First-principles data

crystal, case, functional, remark, result
"tetragonal P42/nmc ZrO2 with Ga and V substituting 6.25% and 6.25% of the cations, respectively", "zero pressure, one Zr28Ga2V2O64 SQS", r2SCAN, "not checked against measurements; the tetragonal cell is distorted, and is tetragonal only on average", shortest pseudocubic lattice parameter 5.083 angstrom; intermediate-length cell edge in the pseudocubic setting 5.097 angstrom; long-axis lattice parameter of the pseudocubic cell 5.241 angstrom
amorphous InGaZnO4 (cooled at 270 K/ps), "O atom (bonded to 1 In and 2 Ga at 1.85 to 2.08 Å), defect-free, quenched sample 8", r2SCAN, such values missed their lab check; a learned potential made the glass, ¹⁷O NMR quadrupolar coupling parameter C_Q 5.51 MHz; asymmetry parameter of the nuclear quadrupole interaction 0.23
"silicon adatom on a (211)-oriented, Si-terminated surface of CuAl2-structure Ta2Si", most stable of the surface-atom displacements tried in the original surface cell, RPBE, not checked against measurements; this form of the face wouldn't be stable in equilibrium, "effective formation energy E_f,eff at T = 300 °C, referenced to the stoichiometric bulk -0.22 eV"
interstitial O in amorphous In-Ga oxide (In:Ga = 2:1), "at a site where it rests at charge 0 as a peroxide ion, with O bonded to Ga at 1.88 Å, In at 2.39 Å, and O bonded to Ga at 1.90 Å, In at 2.23 Å", DD-PBE0, "a learned potential made the glass; not checked against measurements, and a related check on crystals missed; a single hole may be bound too weakly; one site in one model; a lower form of another sort isn't counted", defect correlation energy U_eff -1.23 eV
c-silicon, "H_Si, q = +1, H relaxed off-site to a vacancy–interstitial-like geometry, no electron–phonon scattering, defect density 1e20 cm⁻³", PBEsol (partly with r2SCAN force constants) + T-matrix and Boltzmann transport, "the same calculation in r2SCAN missed its lab check on dopants that give free carriers; from a small supercell, whose images affect the defect strongly; rough, as an atom is too loosely held to be harmonic; sensitive to a small gap between the defect's levels", κ_lat at room temperature with boundary scattering (L = 20 nm) 10.3 W m⁻¹ K⁻¹; κ_lat at room temperature with boundary scattering (L = 100 nm) 16.3 W m⁻¹ K⁻¹; κ_lat at room temperature with boundary scattering (L = 1000 nm) 20.1 W m⁻¹ K⁻¹
gas-phase reaction InH2(NEtMe) → InH + HNEtMe, -, PBE0-D3(BJ), not checked against measurements, "heat of reaction at 298 K (ΔH, negative if exothermic) 21.1 kJ mol⁻¹; ΔS of reaction at T = 298 K and p = 1 bar 146 J/(mol K)"
the gas-phase abstraction Zn(C2H5)2 + H → Zn(CH3CH)(C2H5) + H2, -, transition-state theory with Eckart tunneling on PBE0-D3(BJ)//ωB97X-D3(BJ), -, "log10 k at 100 °C (high-pressure limit, k in cm³ molecule⁻¹ s⁻¹) -11.7; log10 k at 200 °C (high-pressure limit, k in cm³ molecule⁻¹ s⁻¹) -11.5; log10 k at 300 °C (high-pressure limit, k in cm³ molecule⁻¹ s⁻¹) -11.3; log10 k at 400 °C (high-pressure limit, k in cm³ molecule⁻¹ s⁻¹) -11.1"
(10-14) twin plane in WC-type WC, -, RPBE, not checked against measurements; the work of separation may be too high; may not be converged, separation work 5.26 J m⁻²
w-aluminum nitride, "Ge_N, total spin moment of 3 μB in the +2 charge state and 2 μB in the +1 charge state", HSE06, such values missed their lab check, "Franck–Condon energy E_FC in final charge state +2, from the ground-state geometry of initial charge state +1 0.73 eV; S_HR in charge state +2, from the geometry of charge state +1 15; effective phonon energy ħΩ in charge state +2, along the +2/+1 configuration coordinate 39 meV; Franck–Condon energy E_FC in final charge state +1, from the ground-state geometry of initial charge state +2 0.77 eV; S_HR in charge state +1, from the geometry of charge state +2 16; effective phonon energy ħΩ in charge state +1, along the +2/+1 configuration coordinate 40 meV"
amorphous Al2O3 with 7.2 F/nm², "ligand transfer F* + SiCl3(CH3) → Cl* + SiFCl2(CH3), which hands Cl to a top Al atom (originally bonded to 2 O and 2 F), periodic surface cell, 1.11 nm² in area", RPBE//r2SCAN+rVV10, "r2SCAN+rVV10 missed its lab check on barriers; one patch of a glass that a learned potential made; the barrier may be largely the molecule's release from another site; the surface is metastable, as it has a lower form", "energy barrier from the adsorbed state 0.70 eV; transition-state energy vs. reactants at infinite separation 0.81 eV; E_a,rev (from the adsorbed products) 0.74 eV; overall activation energy with desorption included, taken as the largest climb from any state to a later one 0.81 eV"
N2H4 adsorbate on β-phase Si3N4(0001) with 6.0 F and 6.0 NH per nm², "molecular adsorption, coverage 0.67 nm⁻²", rev-vdW-DF2//r2SCAN+rVV10, not checked against measurements, E_ads (negative for stable adsorption) -0.50 eV
Si–N bond-breaking reaction of Si(NH2)3-N(SiH3)2 (a cluster representing silicon nitride) with HF and H3PO4 in water, "3 additional explicit water molecules, 1 M preassociated etchant, associative pathway", ωB97M-V/C-PCM//B3LYP-D4, "this method missed its lab check; probably overstates the barrier, as another protonated group would leave first; ωB97M-V's Si-N barriers are far below those from measured etch rates", "overall free-energy barrier ΔG‡ (25 °C, largest climb from the reactants or any earlier minimum, even an off-pathway one) 120.2 kJ mol⁻¹; log10 of the Eyring rate constant per bond (s⁻¹) at 25 °C and 1 M preassociated etchant -8.3"